Computed values

compound, symmetry, case, functional, remark, result
gaseous AlCl(NMe3), -, name: chloro(trimethylamine)aluminium, binary-encounter-Bethe (BEB) theory on G0W0 levels//ωB97X-D3(BJ), not checked against measurements, "k_ion (Maxwellian electrons, kBT = 2 eV) 1.3e-15 m³/s; k_ion (Maxwellian electrons, kBT = 3 eV) 7e-15 m³/s; k_ion (Maxwellian electrons, kBT = 5 eV) 3.5e-14 m³/s; k_ion (Maxwellian electrons, kBT = 10 eV) 1.5e-13 m³/s"
amorphous InGaZnO_x (In/Ga/Zn molar ratio 2/1/2), -, "O atom (bonded to 3 In and 1 Zn; 3.31 Å from the defect) at an O vacancy (charge +2; the missing O was bonded to 2 In, 1 Ga and 1 Zn; nearest metals Ga at 2.1 Å, Zn at 2.4 Å, In at 2.4 Å, In at 2.7 Å and Ga at 3.0 Å)", LAK on r2SCAN geometries, "such values missed their lab check; a learned potential made the glass; includes a lasting rearrangement of the glass; the sign means little, as η is near 1", C_Q(¹⁷O) -1.46 MHz
Ti2AlN, No. 194, migration of the F interstitial, r2SCAN+rVV10 on rescaled r2SCAN geometries, not checked against measurements, diffusion barrier in the (001) plane without zero-point correction 1.21 eV; migration energy Em within the (001) plane including r2SCAN ZPE 1.19 eV
unsupported (001) nanosheet comprising 6 cationic layers of m-ZrO2 (P21/c), -, "2×1 cell, bare, doped with 1 Sr for Zr and 1 O vacancy per 54 Å² cell, dopants in the second cation layer", one-shot HSE06 on r2SCAN+rVV10 orbitals and geometries, not checked against measurements, solution energy relative to rock-salt SrO and monoclinic ZrO2 0.181 eV per Sr
zinc oxide, No. 186, "Cu replacing Zn at an edge-type threading dislocation with an a-type Burgers vector, Burgers vector 1/3⟨11-20⟩, line along [0001], glide plane (1-100), core structure: 8 ring, one defect per 10.4 Å of line", r²SCAN, not checked against measurements, ε(+1/0) − E_VBM in the bulk 0.09 eV
OH-terminated β-Ga2O3(010) with 5.8 terminal and 5.8 bridging hydroxyls per nm², -, "N atom (in NH2; bonded to 2 H, and to Ga of the surface; accepting an H bond from O) of the adsorbed product of the step OH* + NH3 → NH2* + H2O, coverage 0.73 per nm²", r2SCAN ΔSCF on r2SCAN+rVV10 geometries, not checked against measurements; the product may have lower forms, "N 1s XPS peak shift in binding energy, referenced to N with 3 bonded H neighbours in NH3 vapour -2.39 eV; N 1s initial-state shift vs. N bound to 3 H in NH3(g) 0.22 eV; screening term in ΔEB(N 1s) relative to N bound to 3 H in NH3(g) -2.61 eV"
dimolybdenum carbide, No. 60, "cleavage fracture on (001) planes, ζ-Fe2N-type structure, axes a < c < b, a cut that shares one atomic plane's atoms between the two sides, with C outermost on both sides", RPBE on rescaled r2SCAN geometries, "not checked against measurements; this cut was chosen for its relaxed work, and a flat one may break fewer bonds", "unrelaxed work of separation (both surfaces combined) 6.61 J/m2; critical stress σc for rigid cleavage, estimated at the r²SCAN peak-stress opening 46.9 GPa"
"MoCl5(ads) → MoCl4(ads) + Cl(ads) on MoSi2(112) (tetragonal, Si termination, I precoverage 5.6 nm⁻²)", -, 1.24 nm² cell, rev-vdW-DF2, "this method missed its lab check on clean surfaces' barriers; the surface itself rearranges; the layer rearranges into a higher form than its reference, and a lower one may exist; the search may have missed a lower arrangement of the layer", transition-state energy relative to the adsorbed reactant 0.35 eV; reverse activation barrier from the separately adsorbed products 0.46 eV